First-principles data

Crystal; Space group; System; Theory; Remark; Energy of formation [eV/atom]; experimental value
GdYIn2Al4; P4/mmm; -; DFT (PBEsol); -; -0.43; -
germanium disulphide; P3121; -; rev-vdW-DF2; -; -0.34; GeS2 (phase not stated): formation enthalpy = -125.4 kJ/mol (298 K)
Mn2Ga2AlIn; Cm; -; DFT (PBEsol); -; -0.07; -
ScRu2Sb2; I4/mmm; -; r2SCAN meta-GGA; -; -0.26; -
GaAlBSb3; Cc; P1 order with 71% unlike pairs; r2SCAN+D3(BJ)-ATM+SOC; doubtful: it includes the strain energy of another functional's geometry; 0.04; -
Y2MnNi4As3; P-4m2; -; HSE06 hybrid DFT; doubtful: it includes the strain energy of another functional's geometry; -0.85; -
Cu4Hf2Te5S; Cm; -; rev-vdW-DF2; doubtful: it includes the strain energy of another functional's geometry; -0.54; -
GeSc2S4; I-4m2; -; PET-OMAD-S (machine-learned potential); -; -1.42; -
PdNi6Si4; P3m1; -; DFT (PBEsol); -; -0.48; -
In5GaP6; P3m1; -; DFT-LDA; doubtful: it includes the strain energy of another functional's geometry; -0.23; -
CaIr2In2; I4/mmm; started as I4/mmm; DFT-LDA; doubtful: it includes the strain energy of another functional's geometry; -0.22; -
Mo3Fe; Pm-3n; -; HSE06 hybrid DFT; -; 0.15; -
Hf2ReS5Te; Cm; -; TM; doubtful: it includes the strain energy of another functional's geometry; -1.07; -
Sc2Cu2Al; P4/mbm; -; r2SCAN meta-GGA; -; -0.39; -
BaLaAgS3; Cmcm; -; MACE-MPA-0 (machine-learned potential); -; -1.68; -
Ca3Sc3Si2TaO14; P321; -; DFT (PBEsol); -; -3.26; -
ordered Sn0.5Ge1.5O3; R3; -; HSE06 hybrid DFT; doubtful: it includes the strain energy of another functional's geometry; -1.44; -
CrCo2; Pnma; -; r2SCAN meta-GGA; -; 0.29; -
BaNiS2O8; R-3; -; BLYP; doubtful: it includes the strain energy of another functional's geometry; -1.61; -
LiHf2N3; P-3m1; -; r2SCAN meta-GGA; -; -1.83; -
Pb4Zn4S7Se; P3m1; -; r2SCAN+rVV10; -; -0.67; -
Zr2MoGe2; P4/mbm; -; MS2; doubtful: it includes the strain energy of another functional's geometry; -0.78; -
ordered Cs2.5K0.5Bi; P-6m2; -; DFT (PBEsol); -; -0.38; -
Pb2MgSnSe2S2; Pm; -; MS-B86bl; doubtful: it includes the strain energy of another functional's geometry; -0.59; -